First-principles data

Compound  Theory  Remark  Result
lone tin adatom on monolayer MoS$_{2}$  r2SCAN+rVV10  functionals disagree on its spin  distance to the nearest S atom (at the easiest hop's saddle) 2.68 Å; height above the clean surface's outermost atom (at the easiest hop's saddle) 2.21 Å; Bader charge (at the easiest hop's saddle) 0.61 e; magnitude of its Hirshfeld spin moment (at the easiest hop's saddle) 0.91 μB
lone Cu adatom on an octahedrally coordinated (1T) SnS$_{2}$ monolayer  r2SCAN+rVV10  -  distance to the nearest S atom (at its lowest site) 2.23 Å; height above the clean surface's outermost atom (at its lowest site) 0.10 Å; Bader charge (at its lowest site) 0.46 e; magnitude of its Hirshfeld spin moment (at its lowest site) 0.17 μB